Simulation summary

H₂MnFeO₄ (#26), -1.5% [010] uniaxial strain
functional: r2SCAN meta-GGA
volume: 8 Å³/atom

Ta₂Nb₂CN₃ (#156)
functional: MACE-MPA-0 (machine-learned potential)
formation energy: -0.9 eV/atom